Calculated properties

[rev-vdW-DF2] C2H2 adsorbed on Ir(111) precovered with 15.5 Zn per nm², 1.03 nm² cell: q_ads (Bader) = -0.74 e, adsorption-induced work function shift Δφ = -0.21 eV, largest harmonic frequency of the adsorbed species = 2959 1/cm
[rev-vdW-DF2] Zr(N(CH3)2) adsorbed on Si-terminated ZrSi2(021) (axes c < a < b): q_ads (Bader) = 0.98 e, work function shift on adsorption at 1 adsorbate per 0.92 nm² = -0.82 eV, largest harmonic frequency of the adsorbed species = 2965 1/cm
[rev-vdW-DF2] CH3C(CH3)CHC(CH3)CH3 adsorbed on Ru(0001) (remark: some starts fell apart, so it may be short-lived): q_ads (Bader) = -0.33 e, work function shift on adsorption at 1 adsorbate per 1.02 nm² = -1.08 eV, largest harmonic frequency of the adsorbed species = 3012 1/cm
[rev-vdW-DF2] NH2NH on N/Ti-terminated TiN(100): q_ads (Bader) = -0.54 e, work function shift on adsorption at 1 adsorbate per 1.07 nm² = -0.35 eV, largest harmonic frequency of the adsorbed species = 3365 1/cm
[rev-vdW-DF2] CH2NCH/IrSi(011), Si-terminated, axes b < a < c: q_ads (Bader) = -0.69 e, work function shift on adsorption at 1 adsorbate per 1.57 nm² = 0.03 eV, largest harmonic frequency of the adsorbed species = 2969 1/cm
[r2SCAN+rVV10] atomic O adsorbed on dried amorphous SiO2, with strained, exposed Si and 1.4 free OH per nm², coverage of 0.69 × 10¹⁴ cm⁻² (remark: one small patch, and a learned potential made the glass; the surface is metastable, as it has a lower form; a bond of the surface opens): adsorbate net charge from Bader analysis = -0.82 e, adsorbate-induced shift of the vacuum level = -0.10 eV, unsigned net spin moment of the adsorbate by Hirshfeld population analysis = 0.00 Bohr magnetons
[rev-vdW-DF2] one more PF3 adsorbate on a Rh(111) slab preloaded with 3.0 PF3 per nm², simulation cell of 1.01 nm² in the surface plane: q_ads (Bader) = 0.09 e, adsorption-induced work function shift Δφ = 0.01 eV, largest harmonic frequency of the adsorbed species = 822 1/cm
[r2SCAN+rVV10] CF3COOH adsorbed on the β-Si3N4(0001) surface bearing 6.0 F and 6.0 NH groups per nm², adsorbed without dissociation, 0.67/nm²: adsorbate net charge from Bader analysis = 0.00 e, adsorbate-induced shift of the vacuum level = 0.00 eV
[r2SCAN+rVV10] SF6 on the bare cobalt (0001) surface, adsorbed without dissociation, 1.19/nm² (remark: at best metastable, as a reacted form is lower in r2SCAN+rVV10): adsorbate net charge from Bader analysis = -0.07 e, ΔWF on adsorption = -0.19 eV, unsigned net spin moment of the adsorbate by Hirshfeld population analysis = 0.03 Bohr magnetons
[r2SCAN+rVV10] Si(100)-(2×1) with one Cl on each dimer atom and adsorbed SiBr4, adsorbed without dissociation, 0.85/nm²: adsorbate net charge from Bader analysis = 0.01 e, adsorbate-induced shift of the vacuum level = 0.03 eV
[rev-vdW-DF2] CH3CH(CH2)NCH on Al/Co-terminated CoAl(110): q_ads (Bader) = -1.53 e, work function shift on adsorption at 1 adsorbate per 0.91 nm² = -0.84 eV, largest harmonic frequency of the adsorbed species = 3019 1/cm
[r2SCAN+rVV10] Sn(NMe2)4 adsorbed on a free monolayer of MoS2, adsorbed without dissociation, 0.72/nm²: adsorbate net charge from Bader analysis = 0.04 e, adsorbate-induced shift of the vacuum level = -0.44 eV